Computed values

Compound; Space group; Functional; Calculated band gap Eg [eV]
TaSe2Cl2; P-1; r²SCAN+rVV10; 0.94
NbTe2Br6; P-1; HSE06 hybrid DFT; 1.10
Rb3Mo2NBr6; I4/mmm; r²SCAN+U+rVV10; 0.00
N2IO6Br; P1; HSE06 hybrid DFT; 2.85